Simulation summary

Calculations on BaICl (space group P4/nmm) with HSE06 yield a calculated smallest valence-to-conduction band separation at the same k-point of 4.59 eV.

Calculations on lanthanum zinc oxide (La₂ZnO₄) (space group Cmce) with HSE06 yield a calculated smallest valence-to-conduction band separation at the same k-point of 3.28 eV and a calculated fundamental gap including spin–orbit effects of 3.29 eV.

With HSE06, we obtain for Mg₂Si₅N₈ (space group Cc) a calculated smallest valence-to-conduction band separation at the same k-point of 4.78 eV.

With HSE06, we obtain for hexagonal SrNiO₃ (space group P6₃/mmc) a calculated smallest valence-to-conduction band separation at the same k-point of 3.32 eV, a ρ_calc of 5.43 g/cm^3 and an energy relative to the most stable decomposition products of 27 meV/atom.

With HSE06, we obtain for MgIn₂GeN₄ (space group Pc) a calculated smallest valence-to-conduction band separation at the same k-point of 2.16 eV.

With PBE0, we obtain for CaC2-type BaO₂ a calculated smallest valence-to-conduction band separation at the same k-point of 4.48 eV, a ρ_calc of 5.67 g/cm^3 and an energy relative to the most stable decomposition products of -207 meV/atom. As measured, it has a density of 5.43 g/cm³ (tetragonal).

With r2SCAN+U, we obtain for NiGeO₂ (space group P2₁/c) a calculated smallest valence-to-conduction band separation at the same k-point of 2.49 eV and a calculated fundamental gap including spin–orbit effects of 2.36 eV.

With HSEsol, we obtain for Ge₃₈Sb₇NI₈ (space group R3) a calculated smallest valence-to-conduction band separation at the same k-point of 1.44 eV, a calculated fundamental gap including spin–orbit effects of 1.32 eV, a ρ_calc of 6.26 g/cm^3 and an energy relative to the most stable decomposition products of 49 meV/atom.

Calculations on 4H-ZnS with HSE06 yield a calculated smallest valence-to-conduction band separation at the same k-point of 3.41 eV. In the lab, ZnS (P63mc) shows a band gap of 3.85 eV (4H).

With HSE06, we obtain for Ca₆ScCr(BO₃)₆ (space group R3̄) a calculated smallest valence-to-conduction band separation at the same k-point of 5.47 eV, a ρ_calc of 3.26 g/cm^3 and an energy relative to the most stable decomposition products of 27 meV/atom.

With HSE06, we obtain for magnesium carbide (Mg₂C₃) (space group C2/m) a calculated smallest valence-to-conduction band separation at the same k-point of 3.10 eV.

With HSE06, we obtain for scandium tungsten oxide (Sc₆WO₁₂) (space group R3̄) a calculated smallest valence-to-conduction band separation at the same k-point of 4.83 eV.